Simulation summary

Within r2SCAN, the point defect Ba_Ga[0] (11-fold site) in hexagonal BaNi₄Ga₆ (No. 187) (supercell size: 33 atoms) is found to have a density of states within about 0.4 eV of the Fermi energy of 0.405 states/eV per atom.

The point defect Ir_Pt in rhombohedral Pt₂PdSi₄ (No. 166) (1 out of 8) was studied in r2SCAN, where its density of states within about 0.4 eV of the Fermi energy equals 0.305 states/eV per atom.

Within GFN1-xTB (tight binding), Re substituting for Ti in Ti3Se4 (P63/m) (1 in 12) is found to have a density of states within about 0.4 eV of the Fermi energy of 2.595 states/eV per atom.

The point defect Ni_Cu[0] in rhombohedral Ti₂Ni₃Cu₃ (No. 155) (supercell size: 32 atoms) was studied in LDA, where its density of states within about 0.4 eV of the Fermi energy equals 0.513 states/eV per atom.

Within r2SCAN, the point defect Se_Ni[0] (10-fold site) in a sheet of Ni₅AlSe₂ (supercell size: 32 atoms) is found to have a density of states within about 0.4 eV of the Fermi energy of 0.541 states/eV per atom.

Within r2SCAN, the point defect Sb_Bi in rhombohedral Sr₃BiO₆ (No. 148) (1 out of 4) is found to have a density of states within about 0.4 eV of the Fermi energy of 1.029 states/eV per atom.

triclinic TaSnS₂Se₂ (No. 2) was studied in TM, where its density of states within about 0.4 eV of the Fermi energy equals 0.328 states/eV per atom.

Within HSE06+D3(BJ), trigonal Pt₃SeS₃Te₂ (No. 156) is found to have a density of states within about 0.4 eV of the Fermi energy of 0.225 states/eV per atom.

The point defect Yᵢ[0] in rhombohedral Y₈NSe₃S₃ (No. 166) (supercell size: 30 atoms) was studied in HISS, where its density of states within about 0.4 eV of the Fermi energy equals 0.342 states/eV per atom.

The point defect P_As in orthorhombic Sc₄AsTe₃ (No. 65) (1 out of 4) was studied in r2SCAN, where its density of states within about 0.4 eV of the Fermi energy equals 0.564 states/eV per atom.

Within r2SCAN+rVV10, Ti5Mn4Co (P4/mmm) (remark: doubtful) is found to have a density of states within about 0.4 eV of the Fermi energy of 0.770 states/eV per atom, a spin polarisation of the electronic states near the Fermi level of -55.48 % and a largest single-site spin moment (m_max) of 2.044 Bohr magnetons.

Within r2SCAN, orthorhombic Ni₃PtS₄ (No. 69) is found to have a density of states within about 0.4 eV of the Fermi energy of 0.365 states/eV per atom and an enthalpy of mixing ΔH_mix from the P42/mmc end members PtS and NiS of 6.021 meV per atom.